First-principles data

We ran DFT (r2SCAN) on Na4OBr2 [I4/mmm] and found that its highest polar LO phonon frequency is 449 1/cm.
We ran DFT (r2SCAN) on Sr3BN3 [#123] and found that its highest polar LO phonon frequency is 1738 1/cm.